Calculated properties

Calculations on the Zr vacancy in monoclinic ZrO$_2$ (charge -1, spin 1/2, about C1 symmetry, nucleus: Zr with 7 O at 2.06 to 2.28 Å, 5.8 Å from the atom with the most spin) with DD-PBE0 on HSE06 geometries (remark: the state is in doubt; the isotropic part is numerically unsure by about 3 MHz; the isotropic part lacks core polarization) yield an a$_{iso}$(⁹¹Zr) of -0.71 MHz.